DFT results

formula	symmetry	system	theory	remark	result
In2AlPSb2	I-4m2	-	r²SCAN	-	hole eff. mass (directional harmonic avg.) 0.124 m0
Hf3Si2	P4/mbm	Fe substituting for Hf (6-fold site), 1 in 18	r²SCAN	-	substitution energy E_sub 2.5 eV
Na2SnI2Cl2	Cmmm	-	LDA	-	mean atomic volume 29 Å³ per atom
Ag2CdSiSe2Te2	Fmm2	(110) surface, 12.1 Å film	PBEsol	doubtful: the cells may differ in a second way, such as a distortion that only some of them made, so their differences needn't come from the stated change	theoretical band gap 0.9 eV
ScPdNiGa	F-43m	(110) surface, 4.3 Å film	r²SCAN	-	theoretical band gap 0.0 eV
Ir6CoNi	C2/m	Vac_Ir^{×} (next to 3 Co, 8 Ir and 1 Ni), 32-atom simulation cell, with respect to the elemental phases	r²SCAN	-	formation energy 2.0 eV
MnCoNi2	P4/mmm	Ti_Mn, 1-in-8 replacement	r²SCAN	doubtful	electronic density of states near the Fermi level (within about 0.4 eV) 0.632 states/eV per atom; spin polarization ratio near the Fermi energy -44.60 %; net spin magnetic moment per cell 49.1 μ_B; max. atomic spin moment m_s 3.627 μ_B
Pt4PdAu	P4/mmm	Pt_Pd^{×}, supercell size: 24 atoms	r²SCAN	-	mean outward NN displacement Δr around the defect -0.002 angstrom; max. displacement of host atoms 0.023 angstrom
W6IrAl	Pm-3	Sn_Al, 1-in-4 replacement	PET-OMAD-S (machine-learned potential)	-	substitution energy E_sub 1.6 eV
MgZr2As2	P4/mbm	-	r2SCAN-L	-	electronic density of states near the Fermi level (within about 0.4 eV) 0.499 states/eV per atom
Zr2TaSi2(100) surface	P4/mbm	17.1 Å thin film	r²SCAN	-	mean nearest-neighbor separation 2.592 angstrom; slab thickness between the outermost nuclei 15.87 angstrom; shortest nearest-neighbor distance 2.434 angstrom
YC2	C2/m	-	r²SCAN	-	electronic density of states near the Fermi level (within about 0.4 eV) 0.112 states/eV per atom